PBEsol+D3 predicts that Ga₂NAs(112̄0) surface (space group R3m, No. 160) (5.4 Å film) has an ionization energy of 4.92 eV.

r2SCAN+rVV10 predicts that a sheet of Hf2ZrTiS8 (space group P2/m) (1 layer) has an ionization energy of 6.58 eV.

PBE+D3(BJ) predicts that a two-dimensional structure of CdBiO₂Cl (space group P2₁/m, No. 11) (2 layers) has an ionization energy of 7.07 eV.

PBEsol predicts that the (100) surface of GeSi4 (space group C2/m) (16.9 Å film, hydrogen-capped) has an ionization energy of 4.63 eV.